Calculated properties

Compound, Symmetry, Case, expt., Functional, Remark, Result
rhombohedral Al4C3, -, -, "refractive index = 2.7 (hexagonal, at 589 nm)", HSE, -, high-frequency relative permittivity 7.07; index of refraction 2.66; double refraction 0.182; R (below E_g) 0.206; α_e 12.8 Å³ per formula unit
YScN2, R-3m, holes, -, r²SCAN + spin-orbit coupling, "The undoped crystal's own electrons and holes change the coefficient by 10 μV/K or more up to 10¹⁹ per cm³ at 600 K and up to 10¹⁹ at 900 K, and the second set's often at heavier doping and lower temperature too. Those values, of which some even have their sign reversed, hang on the gap, and on giving electrons and holes the same relaxation time. r2SCAN usually makes a gap too narrow. HSE06 gives these bands a gap of 0.94 eV", (S²σ/τ)_max at T = 300 K 10 ×10¹⁰ W/(m K² s); (S²σ/τ)_max at T = 600 K 30 ×10¹⁰ W/(m K² s); (S²σ/τ)_max at T = 900 K 61 ×10¹⁰ W/(m K² s)
trigonal HfSc2Ag2S6, #162, -, -, HSE06 + spin-orbit coupling, -, intrinsic Seebeck coefficient at 900 K 157 μV/K
pyrite-type CuTe2, -, -, -, r²SCAN, -, temperature coefficient of resistance (TCR) at 300 K 0.34 % per K; electrical resistivity at 77 K 16 micro-ohm cm; electrical resistivity ρ at 300 K of a 8 nm wire oriented along the most favourable of the three axes 94 micro-ohm cm; current-weighted average electron MFP ⟨ℓ⟩ at 300 K 3.3 nm; Drude relaxation time at 300 K 6.2 fs; electronic thermal conductivity κ_e at 300 K estimated using the Wiedemann-Franz law 10 W m⁻¹ K⁻¹
Cu2ZnIn2S5, Cm, -, -, r²SCAN, -, mean longitudinal optical phonon energy 35 meV
orthorhombic ScGdO3, -, -, -, r²SCAN, -, average linear CTE at 1000 K 9.2 10⁻⁶/K; average linear CTE at 1300 K 9.3 10⁻⁶/K
rhombohedral GaTe, #166, conduction electrons, -, r²SCAN + spin-orbit coupling, "The undoped crystal's own electrons and holes change the coefficient by 10 μV/K or more up to 10¹⁸ per cm³ at 600 K and up to 10¹⁹ at 900 K, and the second set's often at heavier doping and lower temperature too. Those values hang on the gap, and on giving electrons and holes the same relaxation time. r2SCAN usually makes a gap too narrow. HSE06 gives these bands a gap of 0.70 eV", (S²σ/τ)_max at T = 300 K 7.1 ×10¹⁰ W/(m K² s); (S²σ/τ)_max at T = 600 K 19 ×10¹⁰ W/(m K² s); (S²σ/τ)_max at T = 900 K 34 ×10¹⁰ W/(m K² s)
α-SrCN2, -, -, -, r²SCAN, -, calculated min. direct gap 4.61 eV
SrSn2As2, R-3m, -, -, r²SCAN + spin-orbit coupling, "The undoped crystal's own electrons and holes change the coefficient by 10 μV/K or more up to 10¹⁹ per cm³ at 300 K, up to 10²⁰ at 600 K and up to 10²⁰ at 900 K, and the second set's often at heavier doping and lower temperature too. Those values, of which some even have their sign reversed, hang on the gap, and on giving electrons and holes the same relaxation time. r2SCAN usually makes a gap too narrow. HSE06 gives these bands a gap of 0.03 eV", "thermopower S (undoped, a direction, 300 K) -148 μV/K; thermopower S (undoped, a direction, 600 K) -115 μV/K; thermopower S (undoped, a direction, 900 K) -91 μV/K; undoped c-axis Seebeck coefficient at 300 K 76 μV/K; undoped c-axis Seebeck coefficient at 600 K 31 μV/K; undoped c-axis Seebeck coefficient at 900 K 21 μV/K"
rhombohedral BaGeF6, #166, hole-type charge carriers, -, HSE06 + spin-orbit coupling, -, (S²σ/τ)_max at T = 300 K 8.6 ×10¹⁰ W/(m K² s); (S²σ/τ)_max at T = 600 K 19 ×10¹⁰ W/(m K² s); (S²σ/τ)_max at T = 900 K 23 ×10¹⁰ W/(m K² s)
monoclinic MgCuYSe3, #11, -, -, r²SCAN, -, E_form -1.4 eV atom⁻¹
tetragonal SnGaAgSe4, #82, -, -, r²SCAN and r²SCAN+rVV10, signs depend on the cell's orientation, electronic contribution to the electro-optic coefficient r41 -3.86 pm/V; electronic contribution to the electro-optic coefficient r63 -3.91 pm/V; electronic contribution to the electro-optic coefficient r51 0.35 pm/V; electronic contribution to the electro-optic coefficient r13 0.35 pm/V
triclinic AgSiF6, #2, T/K = 300, -, r²SCAN, -, cubic anharmonicity of the forces at classical thermal amplitudes as a percentage of the harmonic term 16; 100 × τ_4ph⁻¹/τ_total⁻¹ for heat-carrying modes 22; 100 × κ_C/(κ_P + κ_C) 7
triclinic Ba2FeB2O6, #2, -, -, r²SCAN+U, -, one-dimensional r.m.s. amplitude of vibration of barium atoms at 298 K 0.092 Å; one-dimensional r.m.s. amplitude of vibration of iron atoms at 298 K 0.089 Å; one-dimensional r.m.s. amplitude of vibration of boron atoms at 298 K 0.084 Å; one-dimensional r.m.s. amplitude of vibration of oxygen atoms at 298 K 0.103 Å
orthorhombic SnSrO3, #74, hole-type charge carriers, -, HSE06 + spin-orbit coupling, -, thermopower at 600 K for a doping level of 1e+18 cm⁻³ 778 μV/K; thermopower at 600 K for a doping level of 1e+19 cm⁻³ 580 μV/K; thermopower at 600 K for a doping level of 1e+20 cm⁻³ 382 μV/K; thermopower at 600 K for a doping level of 1e+21 cm⁻³ 188 μV/K
tetragonal ordered In0.5Al0.5Sb, #122, hole-type charge carriers, -, r²SCAN + spin-orbit coupling, "The undoped crystal's own electrons and holes change the coefficient by 10 μV/K or more up to 10¹⁸ per cm³ at 900 K, and the second set's often at heavier doping and lower temperature too. Those values hang on the gap, and on giving electrons and holes the same relaxation time. r2SCAN usually makes a gap too narrow. HSE06 gives these bands a gap of 1.15 eV", maximum PF/τ at 900 K with a Seebeck coefficient of at least 100 μV/K in magnitude 31 ×10¹⁰ W/(m K² s)